First-principles data

Compound; Case; Method; Remark; Result
a-InGaZnO4 cooled at a rate of 270 × 10¹² K/s; "O atom (bonded to 2 In and 1 Zn; to 2 In and 2 Zn without the defect; 2.32 Å from the defect) at an O vacancy holding one H (charge -1; as H on metal; the missing O was bonded to 2 In and 1 Ga; nearest metals Zn at 1.7 Å, In at 2.0 Å, In at 2.5 Å, Zn at 3.0 Å and Ga at 3.5 Å)"; r2SCAN meta-GGA; "such values missed their lab check; a learned potential made the glass; it may ionize in a larger cell; metals trap two of the electrons, and in HSE06 such forms are almost never as stable as charge +1"; "quadrupole coupling C_Q of ¹⁷O 6.24 MHz; field-gradient asymmetry η 0.29"
amorphous InGaZnO_x (In/Ga/Zn molar ratio 5/1/6); "O atom (bonded to 1 In, 1 Ga and 2 Zn; 3.44 Å from the defect) at an O vacancy (charge 0; the missing O was bonded to 2 In and 2 Zn; nearest metals In at 1.6 Å, Zn at 1.8 Å, Zn at 2.1 Å, In at 2.3 Å and Ga at 3.7 Å)"; LAK on r²SCAN geometries; "such values missed their lab check; a learned potential made the glass"; quadrupole coupling C_Q of ¹⁷O -0.83 MHz
amorphous InGaZnO_x (In/Ga/Zn molar ratio 5/1/3); "O atom (bonded to 2 Ga and 1 Zn; 2.53 Å from the defect) at interstitial H (charge -1; as a hydroxyl; nearest metals Ga at 2.4 Å, Ga at 2.5 Å, In at 2.6 Å, Zn at 3.0 Å and In at 3.1 Å)"; r2SCAN meta-GGA; "such values missed their lab check; a learned potential made the glass; it may ionize in a larger cell; metals trap two of the electrons, and in HSE06 such forms are almost never as stable as charge +1; includes a lasting rearrangement of the glass"; "quadrupole coupling C_Q of ¹⁷O 3.93 MHz; field-gradient asymmetry η 0.44"
amorphous In-Ga-Zn oxide (In:Ga:Zn = 2:1:2); "O atom (bonded to 2 In and 1 Ga; to 3 In and 1 Ga without the defect; 2.14 Å from the defect) at an O vacancy (charge +2; the missing O was bonded to 1 Ga and 3 Zn; nearest metals Ga at 2.1 Å, Zn at 2.2 Å, Zn at 2.3 Å, Zn at 2.7 Å and Zn at 3.2 Å)"; r2SCAN meta-GGA; "such values missed their lab check; a learned potential made the glass; includes a lasting rearrangement of the glass; the sign means little, as η is near 1"; "quadrupole coupling C_Q of ¹⁷O -4.50 MHz; field-gradient asymmetry η 0.97"
amorphous InGaZnO_x (In/Ga/Zn molar ratio 1/1/2); "O atom (bonded to 2 In and 1 Ga; 3.38 Å from the defect) at an O vacancy holding one H (charge +1; as H on metal; the missing O was bonded to 2 In and 2 Zn; nearest metals Zn at 1.9 Å, In at 2.1 Å, In at 2.5 Å, Zn at 3.0 Å and Ga at 3.4 Å)"; r2SCAN meta-GGA; "such values missed their lab check; a learned potential made the glass"; "quadrupole coupling C_Q of ¹⁷O 3.59 MHz; field-gradient asymmetry η 0.78"
amorphous In-Ga-Zn oxide (In:Ga:Zn = 2:2:1); O atom (bonded to 2 In, 1 Ga and 1 Zn at 1.92 to 2.27 Å), defect-free, quenched sample 7; LAK on r²SCAN geometries; "such values missed their lab check; a learned potential made the glass"; quadrupole coupling C_Q of ¹⁷O 1.88 MHz
amorphous InZnO_x (In/Zn = 1/1); "O atom (bonded to 1 In and 3 Zn; 3.38 Å from the defect) at interstitial H (charge -1; as a hydroxyl; nearest metals Zn at 2.5 Å, Zn at 2.5 Å, Zn at 2.6 Å, In at 2.6 Å and In at 2.6 Å)"; LAK on r²SCAN geometries; "such values missed their lab check; a learned potential made the glass; metals trap two of the electrons, and in HSE06 such forms are almost never as stable as charge +1"; quadrupole coupling C_Q of ¹⁷O 1.81 MHz
amorphous InZnO_x (In/Zn = 1/3); "O atom (bonded to 1 In and 3 Zn; to 4 Zn without the defect; 3.60 Å from the defect) at an O vacancy (charge +2; the missing O was bonded to 1 In and 3 Zn; nearest metals In at 2.1 Å, Zn at 2.3 Å, Zn at 2.7 Å, Zn at 3.1 Å and Zn at 3.2 Å)"; r2SCAN meta-GGA; "such values missed their lab check; a learned potential made the glass"; "quadrupole coupling C_Q of ¹⁷O 3.80 MHz; field-gradient asymmetry η 0.30"
amorphous In2O3; "O atom (bonded to 3 In; 3.05 Å from the defect) at interstitial H (charge +1; as a hydroxyl; nearest metals In at 2.7 Å, In at 2.8 Å, In at 3.1 Å, In at 3.2 Å and In at 3.2 Å)"; HSE06 on r²SCAN geometries; "such values missed their lab check; a learned potential made the glass; includes a lasting rearrangement of the glass"; quadrupole coupling C_Q of ¹⁷O 4.74 MHz
amorphous InGaZnO_x (In/Ga/Zn molar ratio 1/3/2); "O atom (bonded to 1 In, 2 Ga and 1 Zn; 2.79 Å from the defect) at interstitial H (charge -1; as H on metal; nearest metals In at 1.8 Å, Ga at 2.7 Å, Ga at 2.7 Å, Zn at 2.8 Å and Zn at 2.9 Å)"; LAK on r²SCAN geometries; "such values missed their lab check; a learned potential made the glass; usually not the lowest form at this charge"; quadrupole coupling C_Q of ¹⁷O -2.20 MHz
amorphous InGaZnO_x (In/Ga/Zn molar ratio 4/2/3); "O atom (bonded to 1 Ga and 2 Zn; 2.37 Å from the defect) at interstitial H (charge +1; as a hydroxyl; nearest metals Zn at 2.5 Å, Zn at 2.7 Å, Zn at 2.8 Å, In at 2.9 Å and Ga at 3.6 Å)"; LAK on r²SCAN geometries; "such values missed their lab check; a learned potential made the glass"; quadrupole coupling C_Q of ¹⁷O 4.35 MHz
amorphous GaZnO_x (Ga/Zn = 1/2); "O atom (bonded to 1 Ga and 3 Zn; 3.24 Å from the defect) at an O vacancy holding one H (charge +1; as H on metal; the missing O was bonded to 2 Ga and 1 Zn; nearest metals Ga at 1.7 Å, Zn at 2.9 Å, Ga at 3.0 Å, Zn at 3.4 Å and Zn at 3.4 Å)"; LAK on r²SCAN geometries; "such values missed their lab check; a learned potential made the glass"; quadrupole coupling C_Q of ¹⁷O 2.97 MHz
amorphous InGaZnO_x (In/Ga/Zn molar ratio 2/1/1); O atom (bonded to 2 In and 1 Zn at 1.94 to 2.11 Å), defect-free quenched configuration #4; HSE06 on r²SCAN geometries; "such values missed their lab check; a learned potential made the glass"; quadrupole coupling C_Q of ¹⁷O -5.71 MHz
amorphous In-Ga-Zn oxide (In:Ga:Zn = 3:2:1); "O atom (bonded to 2 In and 1 Ga; 3.05 Å from the defect) at an O vacancy (charge 0; the missing O was bonded to 3 In and 1 Ga; nearest metals Ga at 1.4 Å, In at 1.8 Å, In at 2.3 Å, In at 2.9 Å and Ga at 3.7 Å)"; r2SCAN meta-GGA; "such values missed their lab check; a learned potential made the glass; the structure isn't a minimum in HSE06"; "quadrupole coupling C_Q of ¹⁷O 4.46 MHz; field-gradient asymmetry η 0.16"
amorphous InGaZnO_x (In/Ga/Zn molar ratio 1/1/4); "O atom (bonded to 2 In, 1 Ga and 1 Zn; 3.99 Å from the defect) at an O vacancy holding one H (charge +1; as H on metal; the missing O was bonded to 1 In and 3 Zn; nearest metals Zn at 1.9 Å, Zn at 1.9 Å, Zn at 1.9 Å, In at 2.4 Å and Zn at 3.4 Å)"; r2SCAN meta-GGA; "such values missed their lab check; a learned potential made the glass"; "quadrupole coupling C_Q of ¹⁷O 1.78 MHz; field-gradient asymmetry η 0.48"
amorphous In-Ga-Zn oxide (In:Ga:Zn = 3:1:2); "O atom (bonded to 1 In, 1 Ga and 1 Zn; to 1 In and 3 Zn without the defect; 3.36 Å from the defect) at interstitial H (charge +1; as a hydroxyl; nearest metals Zn at 2.4 Å, In at 2.5 Å, Ga at 2.6 Å, Ga at 2.9 Å and In at 2.9 Å)"; LAK on r²SCAN geometries; "such values missed their lab check; a learned potential made the glass; includes a lasting rearrangement of the glass"; quadrupole coupling C_Q of ¹⁷O -3.75 MHz